Computed values

Task: estimate the r2SCAN result for an O atom (bonded to 3 In and 1 Zn; to 1 In and 3 Zn without the defect; 1.55 Å from the defect) at interstitial H (charge -1; as a hydroxyl; nearest metals Zn at 2.4 Å, Zn at 2.4 Å, Zn at 2.5 Å, In at 2.5 Å and In at 3.1 Å) in amorphous In-Zn-O with In:Zn = 5:1 (remark: not checked against measurements; a learned potential made the glass; metals trap two of the electrons, and in HSE06 such forms are almost never as stable as charge +1; includes a lasting rearrangement of the glass; without the cell's charged background, about 0.2 eV higher per unit of positive charge; with the core hole its sign may differ).
Answer: initial-state O 1s binding-energy shift (relative to its element's mean in the defect-free film) -0.36 eV and initial-state O 1s binding-energy shift (relative to the same atom without the defect) -0.60 eV

Q: What does HSE06 on r2SCAN geometries give for a Zn atom (bonded to 5 O; 3.53 Å from the defect) at an O vacancy with one H 3.4 Å away (charge -1; as H on metal; the missing O was bonded to 3 In and 1 Ga; the metals nearest to the vacant site are Ga at 1.5 Å, Zn at 1.9 Å, Ga at 2.2 Å, Zn at 3.2 Å and Ga at 3.3 Å) in InGaZnO4 in the amorphous state (remark: such values missed their lab check; a learned potential made the glass; metals trap two of the electrons, and in HSE06 such forms are almost never as stable as charge +1)?
A: The quadrupole coupling C_Q of ⁶⁷Zn is 28.4 MHz.

Task: estimate the RPBE result for Mo replacing Si at the (113) twin boundary in C54-phase TiSi2 (one impurity atom per 0.72 nm², a being the shortest cell edge and c the longest) (remark: not checked against measurements).
Answer: segregation energy from a substitutional site in bulk TiSi2 (negative if bound) (most stable site) -1.76 eV

Task: estimate the HSE06-D3//r2SCAN+rVV10 result for MoCl5 on hydroxyl-covered β-Ga2O3(010), terminal OH density 5.8 nm⁻², bridging OH density 5.8 nm⁻² (molecularly adsorbed at 0.73 per nm²) (remark: not checked against measurements; at best metastable, as a reacted form is lower in r2SCAN+rVV10; a bond of the surface opens).
Answer: adsorption energy (negative if bound) -2.49 eV

Task: estimate the r2SCAN result for H_i near a-SiO2 on β-Ga2O3(-201) (5.2 Å into the β-Ga2O3 from interface 1, bonded to 1 O at charge +1, bonded to 1 Ga at charge -1) (remark: one site in one model; one charge is only metastable; the H stays a proton, with its electrons on the stack's own atoms; its depth differs with its charge; the same calculation in HSE06 missed its lab check).
Answer: transition level above valence band of β-Ga2O3 (+1/0) 3.95 eV

Q: What does r2SCAN-D4/SMD//B3LYP-D4 give for Si–Si scission by aqueous NH4⁺/HF2⁻ in SiH(OH)2-SiH3 (Si cluster model) (3 more waters included explicitly, 1 mol dm⁻³ etchant with its components already associated, proceeds associatively) (remark: this method missed its lab check)?
A: The Gibbs energy of the reactant complex relative to the separated reactants (25 °C) is 5.6 kJ/mol, the Gibbs energy of the first transition state relative to the separated reactants (Si-F forms, 25 °C) is 43.1 kJ/mol, the Gibbs energy of the first intermediate relative to the separated reactants (adduct, 25 °C) is 29.1 kJ/mol, the Gibbs energy of the second transition state relative to the separated reactants (Si-Si breaks, 25 °C) is 55.5 kJ/mol, the Gibbs energy of the second intermediate relative to the separated reactants (with the bond broken and a new group on the center, 25 °C) is 33.4 kJ/mol and the Gibbs energy of the product complex relative to the separated reactants (25 °C) is -116.2 kJ/mol.

Q: What does DD-PBE0 on HSE06 geometries give for F on O's site next to Ti on Hf's site in monoclinic HfO2 (space group P21/c) (charge 0, spin 1/2, on the O site with 3 Hf at a mean 2.08 Å, about C1 symmetry, nucleus: O with 1 Ti at 2.10 Å and 3 Hf at 2.13 to 2.23 Å, 2.1 Å from the atom with the most spin)?
A: The isotropic ¹⁷O hyperfine coupling a is 2.55 MHz, the axial ¹⁷O hyperfine coupling b (A∥ = a + 2b) is -2.13 MHz, the quadrupole coupling eQVzz/h of ¹⁷O is -1.00 MHz and the net spin on the atom (in its Voronoi cell) is 0.015 electrons.

Task: estimate the r2SCAN ΔSCF on r2SCAN+rVV10 geometries result for a Cl atom (bonded to Si) of intact adsorbed Si(nPr)Cl3 on bare W(110) (coverage 0.88 per nm²) (remark: not checked against measurements; at best metastable, as a reacted form is lower).
Answer: initial-state part of the Cl 2p3/2 shift (relative to Cl bonded to Si in gaseous Si(nPr)Cl3, after adding the adsorbate-free surface's work function) 1.27 eV